W(110) (clean surface), B atom (in BH2; bonded to 2 H, and to 4 W of the surface) of the adsorbed product of the step BH3 → BH2* + H*, at a coverage of 0.88/nm²
functional: r²SCAN on r²SCAN+rVV10 geometries
remark: the product may have lower forms
ground-state partial charge on B from Bader analysis: 0.33 e
atoms-in-molecules (AIM) charge on B with the core vacancy present and its charge counted: -0.95 e
Bader electrons gained by the adsorbate upon core-hole creation (overestimates the charge transfer): 1.08

c-boron nitride, Be-C pair (Be_B–C_N), charge 0, atom: B with 1 C at 1.55 Å and 3 N at 1.55 to 1.61 Å, 1.5 Å from the defect
functional: r2SCAN meta-GGA
ground-state q_Bader(B): 2.12 e
defect-induced change in the Bader charge on boron: -0.07 e

an extra B atom in amorphous Ti35Si22N43, in one cell, at the most stable site, with nearby atoms N 1.48, Si 2.05, Si 2.14, Ti 2.26, Ti 2.33, Ti 2.52, Ti 2.88 Å away
functional: r2SCAN meta-GGA
remark: a learned potential made the glass
B net atomic charge (Bader partitioning): -0.26 e
est. partial vol. of B: 2.2 Å^3
ΔM on B incorporation: -2.04 Bohr magnetons
maximum host-atom displacement d_max (found for titanium): 0.25 angstrom

titanium disilicide (space group Cmcm, #63), interstitial B (B_i) diffusion, kick-out of Si by B, highest saddle point for 3D diffusion, B coordinated by 3 Si and 1 Ti, host Si atoms displaced from their lattice sites
functional: r2SCAN meta-GGA
partial charge on boron from Bader analysis: -1.62 e
boron atomic volume V from Bader partitioning: 12.8 Å^3

added boron atom in amorphous Ta36Si14N50, in one cell, at the highest saddle of the easiest endless path, with nearby atoms N 1.87, Si 1.96, Ta 2.07, Ta 2.11, Ta 2.19 Å away
functional: r2SCAN meta-GGA
remark: a learned potential made the glass
B net atomic charge (Bader partitioning): -1.09 e
est. partial vol. of B: 9.5 Å^3
maximum host-atom displacement d_max (found for tantalum): 0.57 angstrom

NbC (space group Fm-3m), B trapped at a vacancy of C, B next to 6 Nb
functional: r2SCAN meta-GGA
partial charge on boron from Bader analysis: -1.52 e
boron atomic volume V from Bader partitioning: 11.4 Å^3

B at an Cu site in a-Cu50Ta50, avg. over sites
functional: r2SCAN meta-GGA
remark: a learned potential made the glass
Bader partial charge of boron: -1.02 e
volume enclosed by the zero-flux surfaces around B: 11.5 Å^3
μ(B): 0 Bohr magnetons
distance between B and the closest atom: 2.17 angstrom

divanadium nitride (space group P-31m, #162), interstitial B (B_i) diffusion, at the highest saddle for 3D diffusion, B coordinated by 6 V, host N displaced off lattice sites
functional: r2SCAN meta-GGA
partial charge on boron from Bader analysis: -1.51 e
boron atomic volume V from Bader partitioning: 10.6 Å^3